First-principles data

Crystal & Case & Functional & Remark & Result \\
\hline
CH2OH on PF3/Ir(111) at a precoverage of 2.9 PF3/nm² & 1.03 nm² of surface per periodic cell & rev-vdW-DF2 & - & Bader charge on the adsorbate (net) -0.06 e; change in work function due to adsorption -0.35 eV; ω_max of the adsorbate (harmonic) 3542 1/cm \\
Nb substituting for one Co atom at a depth of 3.0 Å in Co/Si-terminated CoSi(100) & - & RPBE on rescaled rev-vdW-DF2 geometries & the same calculation in rev-vdW-DF2 missed its lab check on pure metals & E_segr from a like site at 4.3 Å depth to this site (negative if exothermic) -0.46 eV \\